Calculations on polar o-ZrO₂ co-doped on the cation sublattice with Lu (12.5%) and Nb (12.5%) (stress-free, one Zr₂₄Lu₄Nb₄O₆₄ SQS, homogeneous ferroelectric reversal, oxygen shifting across the cation planes via the Pbcm phase) with r²SCAN+rVV10 (remark: not checked against measurements) yield a switching barrier of 122.1 meV per formula unit, an energy of the reversed state relative to the start, with the dopants left in place of 0.0 meV per formula unit and a spontaneous polarization (half the charge switched along c) of 66.3 μC/cm².
Calculations on an O atom (bonded to 1 In and 3 Zn; 3.57 Å from the defect) at interstitial H (charge -1; as H on metal; nearest metals Zn at 1.8 Å, In at 1.8 Å, Zn at 3.0 Å, Ga at 3.0 Å and In at 3.0 Å) in amorphous In-Ga-Zn oxide (In:Ga:Zn = 2:1:2) with r2SCAN (remark: not checked against measurements; a learned potential made the glass; usually not the lowest form at this charge; includes a lasting rearrangement of the glass; without the cell's charged background, about 0.2 eV higher per unit of positive charge; with the core hole its sign may differ) yield an initial-state O 1s binding-energy shift (relative to its element's mean in the defect-free film) of -0.04 eV and an initial-state O 1s binding-energy shift (relative to the same atom without the defect) of 0.07 eV.
With HSE06 on r²SCAN geometries, we obtain for a Ga atom (bonded to 4 O at 1.82 to 1.93 Å) in amorphous multicomponent oxide with In, Ga and Zn cations in a mole ratio of 1:3:2 (non-defective cell, melt-quench realization 4) (remark: such values missed their lab check; a learned potential made the glass) a quadrupole coupling C_Q of ⁷¹Ga of 20.8 MHz.
With rev-vdW-DF2, we obtain for substitutional Al on the N site (Al_N) in freestanding monolayer h-BN (remark: the same atoms are lower as another defect; such values missed their lab check) a transition level above valence band (+1/0) of 0.72 eV, a transition level relative to the vacuum level (+1/0) of -5.25 eV, a transition level above valence band (0/-1) of 3.67 eV and a transition level relative to the vacuum level (0/-1) of -2.30 eV.
Calculations on interstitial oxygen in amorphous indium gallium zinc oxide (In:Ga:Zn = 1:1:2) (at a site where it rests at charge 0 as a peroxide ion, with O bonded to Ga at 1.90 Å, In at 2.47 Å, and O bonded to Ga at 1.89 Å, Zn at 2.03 Å, Fermi level at the conduction band minimum, against ½O2) with HSE06 (remark: a learned potential made the glass; not checked against measurements, and a related check on crystals missed; one site in one model; includes a lasting rearrangement of the glass) yield a formation energy (charge -2) of -0.60 eV.
With LAK + Boltzmann transport with a constant relaxation time, we obtain for TiB (space group Pnma, #62) (r²SCAN geometry, b < c < a setting) (remark: the same calculation in r2SCAN missed its lab check on Hall coefficients for a constant mean free path; so anisotropic that a polycrystal's value can lie far from the mean) an ordinary weak-field Hall coefficient at 295 K (negative if electron-like) (field along a) of 0.439 ×10⁻¹⁰ m³/C, an ordinary weak-field Hall coefficient at 295 K (negative if electron-like) (field along b) of 2.26 ×10⁻¹⁰ m³/C, an ordinary weak-field Hall coefficient at 295 K (negative if electron-like) (field along c) of 0.672 ×10⁻¹⁰ m³/C and an ordinary weak-field Hall coefficient at 295 K (negative if electron-like) (averaged over directions) of 1.12 ×10⁻¹⁰ m³/C.
Calculations on the etch step HF(g) → F (on 1 Ir) + H (on 1 Ir) (HF breaking its H-F bond) on Ir(111) at zero adsorbate coverage (1.02 nm² slab cell) with r²SCAN+rVV10 (remark: not checked against measurements) yield an activation barrier (from the adsorbed state) of 0.53 eV, a transition-state energy (relative to the separated reactants) of 0.30 eV, a reverse barrier of 0.61 eV and an overall barrier (largest rise from any state to a later one) of 0.53 eV.
Calculations on an O atom (neighbours Ga at 1.92 Å (which has 4 O), Zn at 1.98 Å (4 O), In at 2.27 Å (4 O), In at 2.33 Å (6 O); 3.16 Å from the defect) at an O vacancy (charge +1; the missing O was bonded to 1 In, 1 Ga and 1 Zn; nearest metals In at 2.3 Å, Zn at 2.3 Å, Ga at 2.6 Å, Zn at 3.2 Å and Zn at 3.4 Å) in a-InGaZnO₄ (low density, 5.53 g/cc) with HSE06 on r²SCAN geometries (remark: not checked against measurements; a learned potential made the glass; it may ionize in a larger cell) yield an isotropic ¹⁷O hyperfine coupling of -80.9 MHz, a principal ¹⁷O hyperfine value (smallest in size) of -73.0 MHz, a principal ¹⁷O hyperfine value (middle in size) of -73.2 MHz and a principal ¹⁷O hyperfine value (largest in size) of -96.6 MHz.
With PBE0-D3(BJ), we obtain for the gas-phase reaction HfCl3(OEt) → HfCl3(OH) + C2H4 a magnitude of the transition state's imaginary frequency of 1461 cm-1, a C-H distance in the transition state (breaking bond) of 1.262 Å, a O-C distance in the transition state (breaking bond) of 2.111 Å and a O-H distance in the transition state (forming bond) of 1.469 Å.
Calculations on a Si dangling bond (backed by three C) near the interface of nitrided SiO2 on the polar faces of 4H-SiC (0.7 Å into the 4H-SiC from interface 1, the Si face, (0001), of 4H-SiC against nitrided SiO2, total charge +1, reaction: Si-H + H in a bond of the channel → bare Si + H2) with HISS + transition-state theory with a kT/h prefactor (remark: one path at one site in one model; the bonds that change differ from those named; the same calculation in HSE06 missed its lab check) yield a log10 of the zero-point-corrected forward rate per second (at 125 °C) of 4.8, a log10 of the zero-point-corrected forward rate per second (at 400 °C) of 8.3, a log10 of the zero-point-corrected reverse rate per second (at 125 °C) of -2.0 and a log10 of the zero-point-corrected reverse rate per second (at 400 °C) of 4.3.
Calculations on the gas-phase protolysis Mo(CH2CHCH2)Cp(CO)2 + HI → MoCpI(CO)2 + CH3CHCH2 with ωB97X-D3(BJ) yield a transition-state entropy at 298 K and 1 bar (relative to the separated reactants, singlet path) of -148.6 J/(mol K) and a zero-point contribution to the transition-state enthalpy (relative to the separated reactants, singlet path) of 1.1 kJ/mol.
Calculations on the second transition state in the aqueous cleavage of the Si-O bond of Si(OH)-O at a corner of the prism Si6O9, on the edge between its two triangles, whose other corners bear H (a cluster model of SiO2) by HF (3 further explicit waters, etchant at 1 mol/L, associative path; at this point: 2 H transfers) with ωB97M-V/SMD//B3LYP-D4 yield a Si-O Wiberg bond order (bond to the leaving group) of 0.37, an intrinsic atomic orbital charge on the central Si of 1.92 e and an intrinsic atomic orbital charge on the leaving O of -0.88 e.
With PBEsol, we obtain for a (111)-stacked superlattice of perovskite-structured SrTiO₃ and BaTiO₃ (layers 1 and 3 cation planes thick, unstressed R3m cell, pseudo-cubic axes ordered a ≤ b ≤ c) (remark: not checked against measurements; the cell is polar, so this may be a frozen ferroelectric's response; omits the quantum motion that keeps real SrTiO3 non-polar) an ionic polarization from formal charges of 20.9 μC/cm².
Calculations on the aqueous cleavage of the Y-O bond of Y(OH)2(H2O)-OSi(OH)3 (a cluster model of a silicate of Y) by acid hydrolysis with H3O⁺ (extra explicit H2O: 3, etchant: 1 mol/L, reaction type: hydrolysis) with LC-ωPBE-D3(BJ)/SMD//B3LYP-D4 (remark: this method missed its lab check; includes the metal's uptake of water; the metal may hold too few waters; forms with a further bridge, which can be much lower, were left out) yield a Gibbs energy of the reactant complex relative to the separated reactants (25 °C) of -82.4 kJ/mol, a Gibbs energy of the transition state relative to the separated reactants (Y-O breaks, 25 °C) of -48.1 kJ/mol and a Gibbs energy of the product complex relative to the separated reactants (25 °C) of -62.0 kJ/mol.
With PBEsol on HSE06 geometries, we obtain for Cr on Ga's site in wurtzite GaN (space group P63mc) (charge +1, spin 1, about C3v symmetry, nucleus: Ga with 4 N at 1.94 to 1.96 Å, 6.07 Å from the atom with the most spin, mean of 6 alike) a quadrupole coupling eQVzz/h of ⁶⁹Ga of 4.22 MHz and a net spin on the atom (in its Voronoi cell) of 0.000 electrons.
With rev-vdW-DF2, we obtain for SiH2N(CH3)2 adsorbed on Ni/Si-terminated NiSi(010) (axes b < a < c) a longest Si-H bond length within the adsorbate of 1.70 Å.